Calculated properties

We ran r2SCAN on a dilute Mo dopant in HfZr2N in Cmc21 and found that its E_sol(Mo) is 1.17 eV, its Mo solution enthalpy at saturation is 1.40 eV and its change in supercell volume due to one Mo atom is -8.5 Å3. When a dilute Mo dopant in AlHf4N3 in P63/mmc is calculated with r2SCAN, the E_sol(Mo) is 1.16 eV, the Mo solution enthalpy at saturation is 1.35 eV and the change in supercell volume due to one Mo atom is 0.7 Å3.